formula  space group  case  measured  method  remark  result
rutile CrO2  P42/mnm  -  -  DFT-LDA  not the ground state  density of states within about 0.2 eV of the Fermi level 0.734 states/eV per atom; largest spin moment on one atom 1.399 μB
orthorhombic Hf2VN3  Immm  spin-polarized, FM  -  DFT (PBEsol)  -  volume 10.6 Å³ per atom
orthorhombic BaSi  Cmcm  -  -  DFT-LDA  doubtful  mean Fermi velocity 2.723 10⁵ m/s
hexagonal ordered Ta0.4Nb0.6N  P-6m2  under biaxial strain of -2.25% in the (0001) plane, other dimensions fixed  -  DFT (PBE)  -  energy relative to the unstrained cell 29.12 meV/atom; mean in-plane stress, positive in tension -19.95 GPa
Mg2GeO2Se2  Cm  -4.5% uniaxial strain along [010], other dimensions held  -  DFT (PBEsol)  -  electron effective mass 0.28 electron masses
orthorhombic SbFeCTe  Pmn21  -  -  revPBE  doubtful: it includes the strain energy of another functional's geometry  formation energy 0.86 eV per atom
cubic Cu2O  Pn-3m  [001], [110] shear strain component = +4.5%  unstrained Cu2O (cuprite, Pn-3m): band gap 2.2 eV  DFT (PBE)  -  calculated smallest direct gap 0.434 eV
cubic La2Ti2O7  Fd-3m  keeping the La2Zr2O7 lattice  unstrained La2Ti2O7 (P21): optical gap 4.0 eV  DFT (PBE)  -  calculated smallest direct gap 2.666 eV
Ba3SrTa2O9  P-3m1  -1.6% biaxial strain in the (11-20) plane  -  HSEsol  -  calculated smallest direct gap 4.990 eV
trigonal InGaAlN3  P3m1  -  -  PET-OMat-S (machine-learned potential)  -  bulk modulus 152 GPa
orthorhombic Pb3SnTi2O9  Cmmm  -  -  DFT (r2SCAN)  -  longest distance from Sn to its first shell of neighbours 2.058 Å
monoclinic HfZr2O6  C2  -  -  DFT (PBEsol)  without LO-TO splitting  highest zone-center phonon 939 cm⁻¹